Computed values

Task: estimate the transition-state theory on rev-vdW-DF2//r²SCAN+rVV10 (no better than guessing on published processes) result for the initial uptake of dicarbonyl(methylcyclopentadienyl)(nitrosyl)molybdenum after the inhibitor acetylacetone (enol) (100 Pa; a layer with a one-molecule gap in each cell wherever it stays) on bare W(110) versus amorphous Si3N4 with 4.3 NH2 and 4.3 NH per nm² (precursor at 10 Pa) (remark: this method missed its lab check on sticking probabilities; first steps on ideal surfaces, not a film's selectivity; one patch of a glass that a learned potential made; the slab has a lower form; this approach missed its lab check on selectivity; uptake on W(110) may be too high).
Answer: log10 of the uptake selectivity for W(110) over Si3N4 (ratio of rates) at 150 °C 12.9, log10 of the uptake selectivity for W(110) over Si3N4 (ratio of rates) at 250 °C 11.5 and log10 of the uptake selectivity for W(110) over Si3N4 (ratio of rates) at 350 °C 10.5